First-principles data

HfZrO4 (Pc), Al on Hf's site next to Al on Zr's site, an ordered alloy; PBE0 (remark: the host may rearrange around Al_Hf–Al_Zr(0)); binding energy Eb ((Al_Hf-Al_Zr)^{0} formed from Al_Hf^{0} + Al_Zr^{0}, isolated defects minus complex) 1.13 eV
paramontroseite O2V; r²SCAN; calculated Eg (insulating spin channel) 3.07 eV